Calculated properties

compound; symmetry; case; method; remark; net spin moment of the cell [μB]; largest spin moment on one atom [μB]
Al4N3P; Pm, no. 6; silicon on the nitrogen site (Si_{N}) (site 1 of 3), at a (001) biaxial strain of +1.5% (ordered structure's axes), site fraction 1/12; HSEsol; doubtful; 0.500; 0.089
ordered Ge1.5Si1.5N4; R3, no. 146; neutral vacant germanium site (Va_{Ge}), calculated in a cell of 28 atoms; optB86b-vdW; -; 4; 0.502
ordered KBeAs0.5P0.5; P-6m2, no. 187; tellurium on the arsenic site (Te_{As}), 1-in-4 replacement; DFT (r2SCAN); doubtful: the moment doesn't fit the electron count, so bands are partly filled on this k-mesh; 0.555; 0.042
InSb; P3m1, no. 156; germanium on the indium site (Ge_{In}), 1-in-18 replacement; DFT (PBEsol); doubtful; 0.229; 0.023
Ge2CO2; I-4m2; neutral Ge vacancy, 25-atom cell; PBE+D3(BJ); -; 2; 0.422
Cd6S3SeTe2; P3m1, no. 156; neutral vacant cadmium site (Va_{Cd}) (site 5 of 6), calculated in a cell of 36 atoms; PBEsol+D3(BJ); doubtful; 0.476; 0.047
MgO; Fm-3m, no. 225; neutral hydrogen interstitial defect (H_{i}), calculated in a cell of 32 atoms; DFT (r2SCAN); -; 1; 0.299
ordered AlP0.25As0.75; Amm2, no. 38; neutral vacant arsenic site (Va_{As}) (site 2 of 2), calculated in a cell of 32 atoms; r²SCAN+D3(BJ); -; 1; 0.071
ordered Mg0.2Zn0.8O; C2/m, no. 12; nickel on the zinc site (Ni_{Zn}) (site 1 of 2), 1-in-12 replacement; DFT (LDA); -; 2; 1.481
CrLiS2; C2/m, no. 12; nickel on the chromium site (Ni_{Cr}), 1-in-8 replacement; revPBE; -; 2; 2.835
HfZr3O8; I-42m; Ta substituting for Zr (site 1 of 2), 1 in 12; DFT (PBE); doubtful: the moment doesn't fit the electron count, so bands are partly filled on this k-mesh; 0.828; 0.590
Bi2FeO6Sc; R3, no. 146; chlorine on the oxygen site (Cl_{O}) (site 1 of 2), x_Cl = 16.7%; DFT (r2SCAN); not the ground state; 4; 3.295
GeBi4Te7; P-3m1; neutral Bi vacancy (site 1 of 2), 36-atom cell; DFT (LDA); doubtful; 0.001; 0.000
ordered Na0.5Li0.5Ta0.5Nb0.5O3; R3, no. 146; neutral vacant tantalum site (Va_{Ta}), calculated in a cell of 40 atoms; DFT (r2SCAN); -; 5; 1.005
MoSeS; P-3m1; neutral Mo-on-S antisite, under +3.6% of biaxial strain in the (0001) plane (on the ordered crystal's own axes), 24-atom cell; DFT (LDA); -; 1.982; 1.049
MgZnSe2; P3m1; Ga substituting for Mg, 11.1% Ga; RPBE; doubtful: the moment doesn't fit the electron count, so bands are partly filled on this k-mesh; 0.749; 0.195